DFT results

We ran r²SCAN on interstitial O in amorphous In-Ga oxide (In:Ga = 1:5) (charge -2, as an oxide ion, with O bonded to Ga at 1.85 Å, In at 2.10 Å, In at 2.11 Å) (remark: a learned potential made the glass) and found that its maximum harmonic wavenumber ν̃_max of the defect atoms, host held fixed is 650 1/cm and its net Bader charge of that oxygen atom is -1.30 e.
When interstitial chlorine in amorphous indium gallium oxide (In:Ga = 3:1) (charge -1, as a chloride ion, with Cl bonded to In at 2.56 Å, In at 2.60 Å) is calculated with r²SCAN (remark: a learned potential made the glass), the maximum harmonic wavenumber ν̃_max of the defect atoms, host held fixed is 276 1/cm and the net Bader charge of that chlorine atom is -0.68 e.
We ran r²SCAN on one F atom replacing one O atom in a-InGaZnO4 cooled at a rate of 270 K ps⁻¹ (+1 charge state, F as fluoride coordinated to Zn (2.00 Å) and In (2.03 Å)) (remark: a learned potential made the glass) and found that its maximum harmonic wavenumber ν̃_max of the defect atoms, host held fixed is 507 1/cm and its net Bader charge of that fluorine atom is -0.78 e.
We ran r²SCAN on interstitial oxygen in amorphous gallium zinc oxide (Ga:Zn = 2:1) (charge -2, as an oxide ion, with O bonded to Ga at 1.96 Å, Zn at 1.98 Å, Ga at 2.13 Å, Zn at 2.14 Å) (remark: a learned potential made the glass) and found that its maximum harmonic wavenumber ν̃_max of the defect atoms, host held fixed is 487 1/cm and its net Bader charge of that oxygen atom is -1.32 e.
When a-In-Ga-Zn-O (In:Ga:Zn = 1:3:2) containing an Cl_i defect (charge -1, as a chloride ion, with Cl bonded to Ga at 2.35 Å, Ga at 2.55 Å) is calculated with r²SCAN (remark: a learned potential made the glass), the maximum harmonic wavenumber ν̃_max of the defect atoms, host held fixed is 256 1/cm and the net Bader charge of that chlorine atom is -0.68 e.
We ran r²SCAN on Cl_O in amorphous In-Ga oxide (In:Ga = 1:1) (charge +1, as a chloride ion, with Cl bonded to In at 2.50 Å, In at 2.55 Å) (remark: a learned potential made the glass) and found that its maximum harmonic wavenumber ν̃_max of the defect atoms, host held fixed is 289 1/cm and its net Bader charge of that chlorine atom is -0.64 e.
We ran r²SCAN on Cl_O in amorphous Ga-Zn oxide (Ga:Zn = 1:1) (charge +1, as a chloride ion, with Cl bonded to Zn at 2.30 Å, Ga at 2.56 Å, Zn at 2.77 Å) (remark: a learned potential made the glass) and found that its maximum harmonic wavenumber ν̃_max of the defect atoms, host held fixed is 249 1/cm and its net Bader charge of that chlorine atom is -0.66 e.
When interstitial fluorine in amorphous indium zinc oxide (In:Zn = 2:1) (q = -1, μ3-fluoride, Zn–F = 2.07 Å, In–F = 2.18 and 2.47 Å) is calculated with r²SCAN (remark: a learned potential made the glass), the maximum harmonic wavenumber ν̃_max of the defect atoms, host held fixed is 367 1/cm and the net Bader charge of that fluorine atom is -0.80 e.
We ran r²SCAN on a-In-Ga-Zn-O (In:Ga:Zn = 2:2:1) containing an F_i defect (q = -1, μ3-fluoride, Zn–F = 2.00 Å, In–F = 2.20 and 2.47 Å) (remark: a learned potential made the glass) and found that its maximum harmonic wavenumber ν̃_max of the defect atoms, host held fixed is 375 1/cm and its net Bader charge of that fluorine atom is -0.80 e.